DFT results

RbAc2CuTeSe3 [R3m]
functional: r²SCAN
magnetic moment: 0.0 μB/atom

Re2MgSr4O12 [R-3m]
functional: r²SCAN
formation energy: -2.7 eV/atom

Pd3S8 [R-3]
functional: r²SCAN
share of sunlight that a flat surface absorbs: 48 %
transmittance of daylight through a film 200 nm thick: 0.0 %
reflectance at 633 nm: 51 %
plasmonic quality −ε1/ε2 at 633 nm: 0.66
contrast of the reflectance between polarisations at 633 nm: 7 points

ErTeI [Pmmn], temperature: 300, carriers: holes, doping: 19
functional: perturbation theory (PBEsol)
electronic permittivity, as AMSET was given it: 6.7